r2SCAN-D4//ωB97X-D3(BJ) run on gas-phase protolysis MoHCp(CO)3 + CH3OH → Mo(CH3O)Cp(CO)3 + H2 (remark: the same calculation in ωB97M-V missed its lab check on transition metals' reaction enthalpies) finished: reaction enthalpy at 298 K = 51.4 kJ/mol
transition-state theory on RPBE with r2SCAN+rVV10's prefactor run on Nb monomer at an A step (square microfacet) on Re(0001) (remark: the same calculation in r2SCAN+rVV10 missed its lab check on barriers) finished: rate per path of hopping on the terrace (25 °C) = 1.6e+07 s⁻¹, rate per path of hopping on the terrace (100 °C) = 1.8e+08 s⁻¹, rate per path of hopping on the terrace (250 °C) = 2.7e+09 s⁻¹, rate per path of hopping on the terrace (400 °C) = 1.3e+10 s⁻¹
DFT (r2SCAN) run on amorphous In-Ga oxide (In:Ga = 1:5), Ga atom (bonded to 5 O at 1.86 to 2.05 Å), defect-free, quenched sample 3 (remark: such values missed their lab check; a learned potential made the glass) finished: quadrupole coupling C_Q of ⁷¹Ga = -15.1 MHz, field-gradient asymmetry η = 0.73
DFT (r2SCAN) run on Y diffusion along the Σ5 (210)[001] symmetric tilt grain boundary in fcc Rh (remark: this method missed its lab check; may depend on the cell's width) finished: activation energy including any defect formation (along [1-20]) = 3.67 eV, activation energy in the easiest direction minus the bulk's = -0.38 eV, activation energy in the easiest direction minus the bulk's, plus the segregation energy = -2.40 eV